Simulation summary

We ran r2SCAN on Zr4P3Te in P63/mmc and found that its density is 6.08 g/cm³, its energy above competing phases is 37 meV/atom, its cohesive energy is 5.83 eV/atom and its states at Fermi level is 0.34 per eV per atom.

When Bi5O12Y3 in I-43m, #217 is calculated with r2SCAN, the density is 7.52 g/cm³, the energy above competing phases is -26 meV/atom and the cohesive energy is 5.17 eV/atom.